First-principles data

crystal; system; functional; remark; result
Si₀.₅Ge₀.₅(100)-(2×1) slab with every dimer atom bonded to a single H; etch step (*Si)2(*SiH)GeH + HF(g) → (*Si)2GeHF + *SiH2 (HF breaking the Ge-Si dimer bond), one Ge at the site coordinated before the step to H at 1.54 Å and Si at 2.40, 2.41 and 2.44 Å, 1.22 nm² simulation cell; ωB97M-V//r²SCAN+rVV10; "not checked against measurements; one random arrangement of the alloy"; "binding energy of the reactant on the surface before reaction (negative if bound) -0.15 eV; reaction energy ΔEr from the isolated reactants to the product -0.44 eV"
adsorbate-free β-Ga₂O₃(010); ligand transfer O* + BBr3 → O-BBr2* + Br*, which hands Br to a top Ga atom (originally bonded to 3 O), periodic surface cell, 1.37 nm² in area; HSE06-D3(BJ)//r²SCAN+rVV10; "not checked against measurements; the surface is metastable, as it has a lower form"; "binding energy of the reactant on the surface before reaction (negative if bound) -2.90 eV; reaction energy ΔEr from the isolated reactants to the product -4.78 eV; ΔE (separated reactants → product, best site) -4.84 eV"
otherwise Cl-terminated Ge(001)-(2×1); reaction Si2H6(g) → Si2H5* + H* (dissociative adsorption) at the two atoms of one dimer (bare Ge and bare Ge), slab model with a 2.56 nm² lateral cell; r²SCAN+rVV10; not checked against measurements; "pre-reaction adsorption energy, negative when bound -0.95 eV; overall reaction energy, from the separated reactants to the product -1.82 eV"
hydrogen-terminated silicon (110) with one Si-H bond per top-layer atom; "etch step H2O2(g) → H2O (near the surface, with no covalent bond to it) + O (on the site's own Si and its neighbour Si), with the surface's Si-Si (the named bond) parted (the first reaction of H2O2 near the Si-Si chain bond of (*Si)(*SiH)SiF2; once the site has reacted with 1 HF), simulation box with 1.25 nm² in-plane area"; HSE06-D3(BJ)//r²SCAN+rVV10 with a CCSD(T) cluster correction; not checked against measurements; "initial-state adsorption energy Ead (negative for binding) -0.29 eV; energy of the product state with respect to the non-interacting reactants -5.79 eV"
clean m-ZrO₂(-111); "etch step *Zr + *OH + HBr(g) → *Zr-Br + H2O(g) (HBr turning OH into H2O; once the site has reacted with 1 HBr), periodic surface cell, 1.33 nm² in area"; rev-vdW-DF2//r²SCAN+rVV10; not checked against measurements; "binding energy of the reactant on the surface before reaction (negative if bound) -0.36 eV; energy of the separated products relative to the separated reactants -0.27 eV; reaction energy before product desorption, relative to the separated reactants -0.70 eV; ΔE_des of the gaseous product 0.42 eV"
β-Si3N4(0001) with 6.0 NH2 and 6.0 NH per nm²; etch step (*N)2(*NH)Si(OH) + HCOOH(g) → (*N)2Si(OCHO)(OH)···*NH2 (HCOOH adding across the Si-N back bond (to *NH)), 1.50 nm² cell; HSE06-D3(BJ)//r²SCAN+rVV10; not checked against measurements; binding energy of the reactant on the surface before reaction (negative if bound) -0.78 eV
OH-terminated α-Al₂O₃(0001) with a bridging-OH coverage of 15.3 per nm²; "reaction O-SiMe3* + TiCl4 → O-TiCl3* + SiMe3Cl (inhibitor's displacement; following O-H* + SiMe3(NMe2) → O-SiMe3* + HNMe2; the grafted Si is bonded to one O of the surface), slab model with a 1.37 nm² lateral cell"; HSE06-D3(BJ)//r²SCAN+rVV10; not checked against measurements; "pre-reaction adsorption energy, negative when bound -0.78 eV; energy of the separated products relative to the separated reactants, at the best site found -1.52 eV"
dried amorphous SiO2, with strained, exposed Si and 1.4 free OH per nm²; reaction O-H* + HfCl4 → O-HfCl3* + HCl (first ligand exchange), slab model with a 1.45 nm² lateral cell; RPBE//r²SCAN+rVV10; "not checked against measurements; one patch of a glass that a learned potential made"; "pre-reaction adsorption energy, negative when bound 0.16 eV; reaction energy with both reactants and products at infinite separation 0.26 eV; reaction energy ΔE, separated reactants → adsorbed products (before desorption) 0.31 eV; energy of desorption of the gaseous product -0.06 eV"